{"compound": "surface-fluorinated monoclinic HfO₂(-111) (F areal density 18.3 nm⁻²)", "system": "one impact of a neutral 50 eV Ne atom, polar angle 0°, aim 0.1 Å from highest Hf, trajectory clearing F at 1.8 Å above the top by 0.54 Å and Hf at the top by 0.10 Å, T_slab = 0 K, at F_max on the projectile", "method": "r2SCAN molecular dynamics", "remark": "one trajectory, not a mean", "force acting on the projectile [eV/Å]": 71.1, "projectile distance to the closest fluorine atom [Å]": 1.14, "projectile depth below the topmost host atom (negative if above) [Å]": -2.58, "projectile kinetic energy [eV]": 22.93}